First-principles data

Sc$_3$IrO (Cmcm, orthorhombic) | r2SCAN | Re ε$_r$ at 633 nm wavelength: -0.74 | imaginary part of the dielectric function at 633 nm: 13
Pd$_5$Ga$_2$Ge (Pbam, orthorhombic) | r2SCAN | E$_{form}$: -0.56 eV/atom
C6H3ClF3NO (P21/c) | r2SCAN+rVV10 shifted to the HSE06 gap | long-wavelength index of refraction: 1.72 | high-frequency dielectric constant: 2.94 | refractive index at a wavelength of 589 nm: 1.76 | birefringence in the long-wavelength limit: 0.379 | birefringence at a wavelength of 589 nm: 0.439 | Abbe coefficient: 19
ordered Ta$_{0.5}$Nb$_{0.5}$W (F$\bar{4}$3m, cubic) | r2SCAN | R(450 nm): 53 % | R(550 nm): 55 % | R(633 nm): 57 % | R(650 nm): 58 %
Cr2TiS4 (Cm) | r2SCAN | hole effective mass along [010]: 0.50 m0 | hole effective mass at 22° from [10$\bar{1}$]: 1.1 m0 | hole effective mass at 21° from [101]: 2.2 m0
Zr4Ir7Ga6 (Im-3m) | r2SCAN | size of the Ga NMR quadrupolar coupling C$_Q$: 11.2 MHz | position of the highest-frequency peak in the gallium NQR spectrum: 5.61 MHz
CrCoAlB$_2$ (Amm2, orthorhombic) | r2SCAN | C11: 375 GPa | C12: 98.1 GPa | C13: 114 GPa | C22: 421 GPa | C23: 115 GPa | C33: 329 GPa
BaSrAg2Se2F2 (P4mm) | r2SCAN shifted to the HSE06 gap | long-wavelength index of refraction: 2.30 | high-frequency dielectric constant: 5.27 | refractive index at a wavelength of 589 nm: 2.52 | birefringence in the long-wavelength limit: 0.030 | birefringence at a wavelength of 589 nm: 0.157 | photon energy hν at the 1 per micron onset of direct absorption: 2.16 eV
C$_{18}$H$_{12}$O$_4$S$_4$ (P$\bar{1}$, triclinic) | r2SCAN+rVV10 | E$_{form}$: -0.14 eV/atom
Ba$_3$InNb$_2$O$_9$ (P$\bar{3}$m1, trigonal) | r2SCAN | electron occupation of the 4d subshell per niobium atom: 2.7 | band center ε_4d − E$_F$ of occupied Nb states: -6.11 eV | electron occupation of the 2p subshell per oxygen atom: 5.0 | band center ε_2p − E$_F$ of occupied O states: -5.26 eV
EuMg5Bi2Sb2 (P-3m1) | r2SCAN+rVV10 | avg. Bader vol. (Eu): 22.4 Å^3 | avg. Bader vol. (Mg): 7.9 Å^3 | avg. Bader vol. (Bi): 56.8 Å^3 | avg. Bader vol. (Sb): 53.8 Å^3
RbPH$_2$Cl$_8$ (P$\bar{1}$, triclinic) | r2SCAN + spin-orbit coupling | spin-splitting energy ΔE (VB): 0.00 meV | valence-band spin-splitting strength α$_v$: 0.00 eV Å | conduction-band spin splitting Δ$_c$: 0.00 meV | spin-splitting parameter α of the conduction band: 0.00 eV Å
Ca$_2$AlGeP (P2$_1$/m, monoclinic) | r2SCAN | valence-band separation E$_{v1}$ − E$_{v2}$: 0.21 eV
C$_8$H$_{22}$N$_8$NiO$_{10}$ (P$\bar{1}$, triclinic) | r2SCAN+rVV10 | Ni-site V$_{zz}$: 1.52 ×10²¹ V/m² | η$_Q$(Ni): 0.59 | size of the Ni NMR quadrupolar coupling C$_Q$: 5.94 MHz | position of the highest-frequency peak in the nickel NQR spectrum: 3.14 MHz
Sc4SiCSb (Cmcm) | r2SCAN | R(450 nm): 41 % | R(550 nm): 44 % | R(633 nm): 43 % | R(650 nm): 43 %
Ga$_2$VMoO$_6$ (C2/c, monoclinic) | r2SCAN+U | T$_{CW}$: -0.43 K